β-MoSi2 (P6222), neutral Si vacancy, 27-atom cell, Mo-rich by DFT-r2SCAN -> formation energy 1.1 eV
Cd4TeSe3 (P-43m), neutral Te-on-Cd antisite, 32-atom cell, from the pure elements by SevenNet-0+D3(BJ) (machine-learned potential) -> formation energy 1.6 eV
zinc(II) oxide (F-43m, No. 216), neutral V(Zn), 32-atom cell, Zn-rich growth conditions by PET-OMat-S (machine-learned potential) -> formation energy 5.3 eV
rubidium hexafluoroarsenate(V) (R-3, No. 148), neutral O(i), 24-atom cell, chemical potentials of the pure elements by DFT-r2SCAN -> formation energy 2.5 eV
Na6Cl5I (Cmmm, No. 65), neutral V(Na) (site 1 of 4), 24-atom cell, chemical potentials of the pure elements by SCAN (remark: doubtful: it includes the strain energy of another functional's geometry) -> formation energy 4.4 eV
RbNaH2O2 (Pm, No. 6), neutral V(O) (6-fold site), 36-atom cell, chemical potentials of the pure elements by vdW-DF2 (remark: doubtful: it includes the strain energy of another functional's geometry) -> formation energy 3.7 eV
GePb2 (I-4m2, No. 119), neutral V(Pb) (next to 4 Ge), 30-atom cell, Pb-rich growth conditions by DFT-r2SCAN -> formation energy 1.6 eV
GeBiSb3Te7 (P3m1, No. 156), neutral V(Sb) (site 1 of 3), 36-atom cell, chemical potentials of the pure elements by rev-vdW-DF2 (remark: doubtful) -> formation energy 1.7 eV
Sn2GeSi3N8 (Pm, No. 6), neutral H(i), 28-atom cell, chemical potentials of the pure elements by PET-OMat-S (machine-learned potential) -> formation energy 0.2 eV
alpha-cristobalite silicon dioxide, neutral O(i), 24-atom cell, O-rich growth conditions by MACE-MPA-0 (machine-learned potential) -> formation energy 1.8 eV
PtCuNi (F-43m), neutral Ni vacancy, 24-atom cell, from the pure elements by MACE-MPA-0 (machine-learned potential) -> formation energy 0.6 eV
MgAl2TiO6 (P-3m1, No. 164), neutral V(O) (next to 1 Al), 40-atom cell, chemical potentials of the pure elements by MACE-MPA-0 (machine-learned potential) -> formation energy 5.7 eV
W2Mo2GeSi7 (Pm, No. 6), neutral V(Si) (site 7 of 7), 24-atom cell, chemical potentials of the pure elements by DFT-PBE (remark: doubtful: it includes the strain energy of another functional's geometry) -> formation energy 2.7 eV
MgO (Fm-3m), neutral O vacancy, 54-atom cell, Mg-rich by DFT (LDA) (remark: doubtful: it includes the strain energy of another functional's geometry) -> formation energy 1.2 eV
SnGeSi6O16 (C2, No. 5), neutral V(O) (site 3 of 8), 24-atom cell, chemical potentials of the pure elements by DFT (LDA) (remark: doubtful: it includes the strain energy of another functional's geometry) -> formation energy 4.2 eV
GaAlSb2 (R3m, No. 160), neutral V(Sb) (next to 1 Al and 3 Ga), 28-atom cell, chemical potentials of the pure elements by DFT-PBE (remark: doubtful) -> formation energy 2.8 eV
W3MoS8 (P-6m2, No. 187), neutral V(W) (site 1 of 2), 48-atom cell, chemical potentials of the pure elements by PBE+D3(BJ) -> formation energy 6.4 eV
BaHfCCl (R3m, No. 160), neutral V(Cl), 28-atom cell, chemical potentials of the pure elements by DFT-PBEsol (remark: doubtful: it includes the strain energy of another functional's geometry) -> formation energy 4.1 eV
W3MoO12 (P4mm), neutral W vacancy (site 2 of 3), 32-atom cell, from the pure elements by LAK (remark: doubtful: it includes the strain energy of another functional's geometry) -> formation energy 18.9 eV
CaTaFe4 (F-43m, No. 216), neutral Fe(Ta), 24-atom cell, chemical potentials of the pure elements by MACE-MPA-0 (machine-learned potential) -> formation energy 0.7 eV
YInN2 (P4/mmm, No. 123), neutral In(Y), 32-atom cell, chemical potentials of the pure elements by PET-OMAD-S (machine-learned potential) -> formation energy 3.8 eV
GST-124 (R-3m, No. 166), neutral V(Te) (next to 3 Ge and 3 Te), 28-atom cell, chemical potentials of the pure elements by DFT-PBE (remark: doubtful: it includes the strain energy of another functional's geometry) -> formation energy 0.7 eV
YFe4Al8 (I4/mmm), neutral Fe-on-Al antisite (14-fold site), 26-atom cell, from the pure elements by DFT-PBEsol -> formation energy 0.9 eV
KNaTiO3 (C2/c), neutral K vacancy, 36-atom cell, from the pure elements by DFT-PBEsol -> formation energy 4.0 eV
TiIr3O8 (P2/m, No. 10), neutral V(O) (site 2 of 4), 24-atom cell, chemical potentials of the pure elements by DFT-PBE -> formation energy 3.4 eV
A15 Ti3Hg, neutral Hg(Ti), 32-atom cell, Ti-rich growth conditions by PET-OMAD-S (machine-learned potential) -> formation energy 1.6 eV
Ba2Li2CS (P-6m2, No. 187), neutral V(S), 24-atom cell, chemical potentials of the pure elements by PET-OMat-S (machine-learned potential) -> formation energy 4.5 eV
GaAlAs2 (P2/m, No. 10), neutral As(Ga), 32-atom cell, chemical potentials of the pure elements by DFT-PBEsol -> formation energy 1.5 eV
In4Sb3P (P-43m, No. 215), neutral In(Sb), 32-atom cell, chemical potentials of the pure elements by MACE-MPA-0 (machine-learned potential) -> formation energy 0.8 eV
SiGe (P1, No. 1), neutral Ge(i), 48-atom cell, Ge-rich growth conditions by SCAN (remark: doubtful: it includes the strain energy of another functional's geometry) -> formation energy 4.0 eV
strontium disilicide (R-3m, No. 166), neutral V(Sr), 36-atom cell, Si-rich growth conditions by DFT-PBEsol -> formation energy 1.4 eV
ThAu2Al2 (P4/nmm), neutral Au-on-Th antisite, 30-atom cell, from the pure elements by DFT-PBEsol -> formation energy 3.7 eV